DFT results

PtSi2 in Fm-3m by MACE-MPA-0 (machine-learned potential) => polycrystalline P-wave velocity 4.617 km/s, polycrystalline transverse sound velocity 1.792 km/s, elastic-constant Debye temperature TD 238.0 K
Ta4GaAlC2 in P-6m2, B substituting for C, 1 in 8 by SOGGA => density of states N(E) averaged over approximately EF ± 0.4 eV 0.324 states/eV per atom
Sc3ZrN4 in Cmmm, neutral Zr vacancy, 32-atom cell by DFT-PBEsol => density of states N(E) averaged over approximately EF ± 0.4 eV 0.043 states/eV per atom
Mg2Pd3Sc in P4/mmm by r²SCAN+D3(BJ) => density of states N(E) averaged over approximately EF ± 0.4 eV 0.401 states/eV per atom
InZnZr2, thin (100)-oriented layer, about 11 Å thick ({110} on the underlying tetragonal axes) by optPBE-vdW => WF 4.0 eV
Pt4SSe5Te2 in P3m1, I substituting for Te (site 1 of 2), 1 in 6 by HSEsol => density of states N(E) averaged over approximately EF ± 0.4 eV 0.245 states/eV per atom
Cr2MoN4Nb in P3m1 by DFT-r2SCAN => density of states N(E) averaged over approximately EF ± 0.4 eV 0.512 states/eV per atom
SiTe in Cmc2_1 by SCAN+rVV10 => cell volume per atom 29 A^3/atom
InIrY4 in F-43m by DFT (LDA) (remark: doubtful: it includes the strain energy of another functional's geometry) => formation energy per atom -0.6 eV/atom
AgAl4Co2Ir in R-3m by DFT-PBEsol => cell volume per atom 13 A^3/atom
As6P9S3Sc16Zr2 in P1, far pair by DFT-PBEsol => density of states N(E) averaged over approximately EF ± 0.4 eV 0.275 states/eV per atom
CuRu in P-6m2 by DFT-PBEsol => formation energy per atom 0.3 eV/atom
Al4Au3IrLa2 in P-4m2, neutral Al-on-Au antisite defect (Al(Au)) (5-fold site), 30-atom cell, from the pure elements by DFT-r2SCAN => defect formation energy 1.1 eV
Ag2CdP2S6, freestanding sheet by DFT-PBEsol => ionisation energy 6.0 eV
AlMg2Zn2, thin (100)-oriented layer, about 13 Å thick (on the ordered crystal's own axes), with In for the outermost Mg by DFT-PBEsol => ⟨dNN⟩ 2.633 Å, vertical height h between the lowest and highest atoms 11.98 Å, nearest-neighbor distance between a substituted site and the rest of the film 2.876 Å
ordered SnS0.75SeTe0.25 in R3m, neutral S vacancy (V(S)), 24-atom cell, from the pure elements by r²SCAN+SOC (remark: doubtful: it includes the strain energy of another functional's geometry) => defect formation energy 1.6 eV
Au3Mg2Ti in P4/mmm by DFT-r2SCAN => net magnetic moment μ 0.2 μB per atom
Ti10SiGe in C2/m by AM05 => calculated band-gap energy 0.0 eV
Cu2PdTi2Zn2 in R-3m, (10-11)-oriented surface, 10.8 Å film by DFT-PBEsol (remark: doubtful: the cells may be in different spin or electronic states, so their differences needn't come from the stated change) => spin polarization near the Fermi level -14.11 %
Al8Ge in I4/mmm, neutral Ge-on-Al antisite (next to 11 Al and 1 Ge), 27-atom cell, Ge-rich by MACE-MPA-0 (machine-learned potential) => defect formation energy 0.4 eV
L12 TiPt3 in Pm-3m, Co substituting for Pt, 1 in 24 by DFT-PBEsol => substitutional energy 0.5 eV
CdPb4Te5 in C2/m, (100)-oriented surface, 7.7 Å film by DFT-r2SCAN => electron affinity (EA) 4.0 eV
BCuO2 in I-42d, (110)-oriented surface, 12.2 Å film by r²SCAN+D3(BJ)-ATM => ionisation energy 4.8 eV
BaCaCo5Ge4 in Cm by GAM => calculated band-gap energy 0.0 eV
BaScAuTe3 in P21/m, (010) surface, 13.0 Å film by DFT-HSE06 => electron affinity (EA) 3.4 eV
Bi2Ti2O7 in C2/m, (110) surface, 5.6 Å film by DFT (LDA) => calculated smallest valence-to-conduction band gap at the same k-point 2.448 eV; vs experiment: bulk Bi2Ti2O7 (pyrochlore, Fd-3m): band gap 2.8 eV (approximate)
CoRuScZr in P4mm, Hf on the Sc site (Hf(Sc)), 1 in 8 by DFT-r2SCAN => substitutional energy -0.2 eV
CrHf4N5 in R-3m, neutral N vacancy (V(N)) (site 1 of 3), 40-atom cell by DFT-r2SCAN => average outward displacement of the defect's nearest neighbors 0.015 Å, displacement d_max of the most displaced host atom 0.021 Å
AgAuK2S2 in C2/m by PET-OMat-S+D3(BJ) (machine-learned potential) => min. optical phonon freq. at Γ (imag. as negative) 58.66 cm-1
Li4SeO5 in C2/c, (001) surface, 3.9 Å film by HSE12s => calculated band-gap energy 5.1 eV
PdCuBr6 in C2/m by HSE12 => calculated band-gap energy 1.6 eV
ordered Mg0.25Zn0.75InAsSe in R3m by DFT-HSE06 => calculated band-gap energy 1.1 eV